A (10-10) slab of Zr2Co3Al (P6_3/mmc, hexagonal) (thickness t = 8.7 Å) was studied in PET-OMat-S (machine-learned potential), where its specific surface energy equals 2.11 J m⁻².
The neutral point defect Ta_{Ru} in Ti3TaRu2 (P4/mmm, tetragonal) (24-atom cell, chemical potentials of the pure elements) was studied in r²SCAN, where its formation enthalpy equals 2.60 eV.
A film with its surfaces parallel to the (110) planes of Hf4C3N (approximately 11 Å thick, {100} in cubic notation, with germanium replacing the outermost carbon) was studied in EV93, where its DOS within ~0.2 eV of EF equals 0.317 states/eV per atom.
A two-dimensional structure of LiAlP2S6 (C2/c, monoclinic) (2-layer slab) was studied in mBEEF, where its theoretical min. direct gap equals 3.602 eV.
Within GGA-PBEsol, a (001) slab of Cu2Ge (P4/nmm, tetragonal) (thickness t = 11.9 Å) is found to have a work function φ of 4.69 eV.
Within HSE, a (010) slab of YSbS3 (P2_1/m, monoclinic) (thickness t = 8.1 Å) is found to have an E_vac − E_CBM of 3.69 eV.
SrCaS4 (P4/nbm) was studied in revPBE0, where its theoretical band-gap energy equals 3.05 eV.
A (001) slab of V2MnPd8 (C2/m, monoclinic) (thickness t = 11.7 Å) was studied in r²SCAN, where its work function φ equals 4.32 eV.